formula	symmetry	case	functional	result
Ga2Y2Si2N	I4/mmm, tetragonal	-	r²SCAN	crystal density 5.012 g cm⁻³; average nearest-neighbour interatomic distance 2.355 Å; a-axis length 4.241 Å; length of lattice vector c 14.27 Å; mean distance d_avg of the 9 nearest atoms from the Si site 2.926 Å
XeBr4	I4/m, tetragonal	P = 4 GPa	r2SCAN+D3(BJ)	crystal density 4.957 g cm⁻³; average nearest-neighbour interatomic distance 2.547 Å; mean distance between the Br site and its first-shell neighbors 2.336 Å